Simulation summary

formula	system	method	remark	result
Ir(CH2CHCH2)(CO)3* → Ir(CH2CCH2)(CO)3* + H* on Ir(211) already carrying 7.7 × 10¹⁴ O adatoms/cm²	1.82 nm² cell	r2SCAN+rVV10//rev-vdW-DF2	the same calculation in rev-vdW-DF2 missed its lab check on clean surfaces' barriers; the barrier may be too high, as the path starts above the reactants' lowest state	energy of the transition state relative to the gas-phase reactant -2.33 eV; energy of the transition state less that on the clean surface, both relative to the gas 2.37 eV
reaction Ni(tmeda)Cl2* → Ni(CH3N(CH2)CH2CH2N(CH3)CH3)Cl2* + H* on Al/Ni-terminated NiAl(110) precovered with 21.9 Ni per nm²	1.64 nm² cell, tmeda: tetramethylethylenediamine	r2SCAN+rVV10//rev-vdW-DF2	the same calculation in rev-vdW-DF2 missed its lab check on clean surfaces' barriers; may include the slab's own magnetism; the program warned about an electronic state; may be bound too weakly, as this method favours another spin	energy of the transition state relative to the gas-phase reactant -1.58 eV; energy of the transition state less that on the clean surface, both relative to the gas -1.44 eV
the reaction AlH(CH3)2* → AlH(CH3)* + CH3* on Al-terminated Al3Ti(110) precovered with 3.6 N(CH3)2 per nm²	1.4 nm² cell	optB88-vdW//rev-vdW-DF2	the same calculation in rev-vdW-DF2 missed its lab check on clean surfaces' barriers; the saddle has no imaginary mode on a rigid slab; the layer rearranges into a higher form than its reference, and a lower one may exist; any barrier to entering the layer is left out	energy of the transition state relative to the gas-phase reactant -1.10 eV
reaction Mo(CH2CHCH2)Cp(CO)2* → Mo(cyclo[CCHCHCHCH])(CH2CHCH2)(CO)2* + H* on Mo(321)	-	r2SCAN+rVV10//rev-vdW-DF2	the same calculation in rev-vdW-DF2 missed its lab check	energy of the transition state relative to the gas-phase reactant -5.41 eV
Si2Cl6* → 2 SiCl3* over Si-terminated NiSi2(111) bearing 5.2 CH2CHCH2 per nm²	1.15 nm² cell	optB88-vdW//rev-vdW-DF2	the same calculation in rev-vdW-DF2 missed its lab check on clean surfaces' barriers; the layer has a lower arrangement that the search missed; the barrier may be too high, as the path starts above the reactants' lowest state; the surface itself rearranges; the layer rearranges into a higher form than its reference, and a lower one may exist; the search may have missed a lower arrangement of the layer; the barrier may be too low, as DFT didn't follow the whole path	energy of the transition state relative to the gas-phase reactant 5.96 eV
the reaction HCOOH* → HCO* + OH* on Rh(211) precovered with 1.7 acac per nm²	1.78 nm² cell, acac: acetylacetonate	rev-vdW-DF2	this method missed its lab check on clean surfaces' barriers; any barrier to entering the layer is left out	energy of the transition state relative to the gas-phase reactant -0.45 eV
reaction HI* → H* + I* on Ru(0001) precovered with 3.1 Me-amd per nm²	1.59 nm² cell, Me-amd: N,N'-dimethylacetamidinate	RPBE//rev-vdW-DF2	any barrier to entering the layer is left out; the saddle is mainly another motion than the bond's breaking	energy of the transition state relative to the gas-phase reactant 1.49 eV
SiHCl3* → SiHCl2* + Cl* on Br-precovered, Si-terminated TaSi2(10-12) (7.9 Br/nm²)	1.53 nm² cell	r2SCAN+rVV10//rev-vdW-DF2	the same calculation in rev-vdW-DF2 missed its lab check on clean surfaces' barriers; the layer has a lower arrangement that the search missed; the surface itself rearranges; the layer rearranges into a higher form than its reference, and a lower one may exist; may include a further rebuilding of the surface; only an estimate, as no saddle converged	energy of the transition state relative to the gas-phase reactant 2.35 eV
reaction NiCp(NO)* → Ni(cyclo[CCHCHCHCH])(NO)* + H* on Ni/Si-terminated NiSi(111) precovered with 4.3 I per nm²	1.16 nm² cell	RPBE//rev-vdW-DF2	the barrier may be too high, as the path starts above the reactants' lowest state; the layer rearranges into a higher form than its reference, and a lower one may exist	energy of the transition state relative to the gas-phase reactant 2.29 eV; energy of the transition state less that on the clean surface, both relative to the gas 1.68 eV
the reaction WOF4* → WOF3* + F* on Si-terminated tetragonal WSi2(112) precovered with 14.5 Si per nm²	1.24 nm² cell	RPBE//rev-vdW-DF2	the search may have missed a lower arrangement of the layer	energy of the transition state relative to the gas-phase reactant 0.48 eV
Al(CH3)3* → Al(CH3)2* + CH3* on Cl-precovered, Al-terminated Al3Ta(110) (8.6 Cl/nm²)	1.4 nm² cell	r2SCAN+rVV10//rev-vdW-DF2	the same calculation in rev-vdW-DF2 missed its lab check on clean surfaces' barriers; the layer has a lower arrangement that the search missed; the surface itself rearranges; counts from the reactant's rearranged layer; the top may be too high, as its layer is in a higher form than the reactant's; may include a further rebuilding of the surface; any barrier to entering the layer is left out; only an estimate, as no saddle converged	energy of the transition state relative to the gas-phase reactant 0.15 eV
the reaction SiH3N(CH3)2* → N(CH3)2* + SiH3* on Si-terminated C54-TiSi2(111) precovered with 4.4 CH3CH(CH3)O per nm²	1.36 nm² cell	RPBE//rev-vdW-DF2	the layer has a lower arrangement that the search missed; the surface itself rearranges; counts from the reactant's rearranged layer; the top may be too high, as its layer is in a higher form than the reactant's; the search may have missed a lower arrangement of the layer	energy of the transition state relative to the gas-phase reactant 4.28 eV
the reaction AlCl3* → AlCl2* + Cl* on Al-terminated RuAl(100) precovered with 13.0 F per nm²	1.07 nm² cell	optB88-vdW//rev-vdW-DF2	the same calculation in rev-vdW-DF2 missed its lab check on clean surfaces' barriers; the barrier may be too high, as the path starts above the reactants' lowest state; the saddle has no imaginary mode on a rigid slab; the surface itself rearranges; the layer rearranges into a higher form than its reference, and a lower one may exist; any barrier to entering the layer is left out	energy of the transition state relative to the gas-phase reactant -1.24 eV
reaction Nb(CH3)3Cl2* → Nb(CH3)3Cl* + Cl* on Si-terminated NbSi2(10-12) precovered with 3.3 N(CH3)2 per nm²	1.53 nm² cell	rev-vdW-DF2	this method missed its lab check on clean surfaces' barriers; the surface itself rearranges; the search may have missed a lower arrangement of the layer	energy of the transition state relative to the gas-phase reactant -0.52 eV; energy of the transition state less that on the clean surface, both relative to the gas 0.93 eV
the reaction CH3C(CH2)CH3* → CH3C(CH)CH3* + H* on Ni(111)	-	RPBE//rev-vdW-DF2	-	energy of the transition state relative to the gas-phase reactant 0.83 eV
SiH3N(CH3)2* → SiH2N(CH3)2* + H* step on Si-terminated t-MoSi2(112) at a C6H6 precoverage of 1.8 nm⁻²	1.65 nm² cell	optB88-vdW//rev-vdW-DF2	the same calculation in rev-vdW-DF2 missed its lab check on clean surfaces' barriers; the barrier may be too high, as the path starts above the reactants' lowest state; any barrier to entering the layer is left out	energy of the transition state relative to the gas-phase reactant -0.16 eV